Calculated properties

Q: What does GGA-PBEsol give for the (101) tetragonal NiPt₂Fe₃ surface [P4/mmm] (slab thickness = 10.3 Å)?
A: The surface energy is 2.48 J/m².

Q: What does r2SCAN+D3(BJ) give for tetragonal Zn₃Rh₄Sb [I4/mmm]?
A: The E_form is -0.53 eV per atom.

Task: estimate the r2SCAN+SOC result for monoclinic Al₅Mg₇Sr [Cm].
Answer: D(E) averaged from about 0.4 eV below to about 0.4 eV above EF 0.368 states/eV per atom

Task: estimate the GGA-PBEsol result for bismuth at the aluminum position in chalcopyrite AlCuSe₂ [I4̄2d] (1 in every 8 substituted).
Answer: calculated max. energy gap near EF 0.868 eV and calculated electronic gap between occupied and empty levels 0.868 eV
When undoped AlCuSe2 (chalcopyrite, I-42d) is measured, the band gap is 2.67 eV.

Q: What does r2SCAN meta-GGA give for a neutral zirconium vacancy in rhombohedral Al₃VZr₂ [R3̄m] (supercell of 24 atoms) (remark: doubtful)?
A: The D(E) averaged from about 0.4 eV below to about 0.4 eV above EF is 0.616 states/eV per atom, the spin polarization near the Fermi level is 7.30 %, the net spin magnetic moment per cell is 4.272 Bohr magnetons and the highest spin moment of any atom is 1.835 Bohr magnetons.

Task: estimate the HSE06 hybrid DFT result for Nb substituting for In (site 1 of 2) in InSb-IV [Cmcm] (1 in 12) (remark: doubtful: it includes the strain energy of another functional's geometry).
Answer: ΔE_sub 1.48 eV

Q: What does r2SCAN meta-GGA give for tetragonal Ag₄CoSc₅ [P4/mmm]?
A: The net spin moment is 0.06 μB/atom.

Task: estimate the GGA-PBEsol result for a neutral copper vacancy in tetragonal CuHf₂As₄ [P4̄m2] (relative to the pure elements, supercell of 28 atoms).
Answer: energy of formation 0.42 eV